Calculated properties

Crystal, Space group, Case, Theory, Remark, Isotropic component of the ⁹¹Zr hyperfine tensor [MHz]
HZO, Pc, "hydrogen interstitial adjacent to an yttrium-for-zirconium substitution, polar orthorhombic phase, Hf and Zr in alternate (001) planes, charge -1, spin 1/2, about C1 symmetry, nucleus: Zr with 7 O at 2.05 to 2.25 Å, 3.53 Å from the atom with the most spin", r2SCAN on HSE06 geometries, "hardly checked against measurements for such a metal; this charge is never the stable one; much of the isotropic part may be the PAW potential's error; the isotropic part is numerically unsure by about 3 MHz; the orbital term is left out, and may be large; the isotropic part lacks core polarization; in a test radical the isotropic part was over 25% off the all-electron value", -9.60
monoclinic zirconia, P2_1/c, "silicon-for-zirconium substitution adjacent to a nitrogen-for-oxygen substitution, charge 0, spin 1/2, on the O site with 4 Zr at a mean 2.21 Å, about C1 symmetry, nucleus: Zr with 6 O at 2.00 to 2.27 Å and 1 N at 2.86 Å, 2.86 Å from the atom with the most spin", PBEsol on HSE06 geometries, this charge is never the stable one; the isotropic part is numerically unsure by about 3 MHz; the isotropic part lacks core polarization, -0.74